Li4 Np1 Sc3 Te8 (R-3m, no. 166) | r2SCAN+rVV10 | mean Bader charge on lithium atoms: 0.90 e | mean Bader charge on scandium atoms: 1.71 e | mean Bader charge on neptunium atoms: 1.63 e | mean Bader charge on tellurium atoms: -1.30 e
Ba1 Mn1 Nd2 S5 (I4/mcm, no. 140) | r2SCAN | mean Bader charge on barium atoms: 1.53 e | mean Bader charge on neodymium atoms: 1.95 e | mean Bader charge on manganese atoms: 1.17 e | mean Bader charge on sulfur atoms: -1.32 e
PdAg3 (Pmmn) | r2SCAN | mean Bader charge on palladium atoms: -0.21 e | mean Bader charge on silver atoms: 0.07 e
B6 Ba3 H2 O13 (Pc, no. 7) | r2SCAN | mean Bader charge on barium atoms: 1.67 e | mean Bader charge on hydrogen atoms: 0.61 e | mean Bader charge on boron atoms: 2.43 e | mean Bader charge on oxygen atoms: -1.60 e
Cu1 Fe3 Rh12 (P4/mmm, no. 123) | r2SCAN | mean Bader charge on iron atoms: 0.79 e | mean Bader charge on rhodium atoms: -0.22 e | mean Bader charge on copper atoms: 0.26 e
Gd1 Li1 Rh1 Sb1 (F-43m, no. 216) | r2SCAN | mean Bader charge on lithium atoms: 0.85 e | mean Bader charge on gadolinium atoms: 1.33 e | mean Bader charge on rhodium atoms: -1.23 e | mean Bader charge on antimony atoms: -0.95 e
Br1 Cd1 Cl2 Rb1 (P4/mmm, no. 123) | r2SCAN+rVV10 | mean Bader charge on rubidium atoms: 0.89 e | mean Bader charge on cadmium atoms: 1.20 e | mean Bader charge on bromine atoms: -0.67 e | mean Bader charge on chlorine atoms: -0.71 e
La4 O1 Sb2 (P21/m, no. 11) | r2SCAN+rVV10 | mean Bader charge on lanthanum atoms: 1.26 e | mean Bader charge on antimony atoms: -1.82 e | mean Bader charge on oxygen atoms: -1.39 e
Ge1 O12 S3 Zn1 (R3c, no. 161) | r2SCAN | mean Bader charge on zinc atoms: 1.53 e | mean Bader charge on germanium atoms: 2.71 e | mean Bader charge on sulfur atoms: 4.12 e | mean Bader charge on oxygen atoms: -1.38 e
perovskite YbCoO3 | r2SCAN+U | mean Bader charge on ytterbium atoms: 2.18 e | mean Bader charge on cobalt atoms: 1.52 e | mean Bader charge on oxygen atoms: -1.23 e
F4 K2 Sr1 (Pbam, no. 55) | r2SCAN | mean Bader charge on potassium atoms: 0.88 e | mean Bader charge on strontium atoms: 1.69 e | mean Bader charge on fluorine atoms: -0.86 e
Au2 Cu1 Mg8 (C2/m, no. 12) | r2SCAN | mean Bader charge on magnesium atoms: 1.43 e | mean Bader charge on copper atoms: -3.67 e | mean Bader charge on gold atoms: -3.87 e
Fe1 Ru1 Ta1 Ti1 (P4mm, no. 99) | r2SCAN | mean Bader charge on titanium atoms: 1.35 e | mean Bader charge on tantalum atoms: 1.00 e | mean Bader charge on iron atoms: -0.95 e | mean Bader charge on ruthenium atoms: -1.40 e
Ce1 Na2 S4 Sb1 (P2/m, no. 10) | r2SCAN | mean Bader charge on sodium atoms: 0.87 e | mean Bader charge on cerium atoms: 1.86 e | mean Bader charge on antimony atoms: 1.30 e | mean Bader charge on sulfur atoms: -1.22 e
Cu3V(PO4)4 (Pm) | r2SCAN | mean Bader charge on copper atoms: 1.43 e | mean Bader charge on vanadium atoms: 2.37 e | mean Bader charge on phosphorus atoms: 3.86 e | mean Bader charge on oxygen atoms: -1.38 e
Co1 Cu1 Zr2 (Fm-3m, no. 225) | r2SCAN | mean Bader charge on zirconium atoms: 1.32 e | mean Bader charge on cobalt atoms: -1.41 e | mean Bader charge on copper atoms: -1.22 e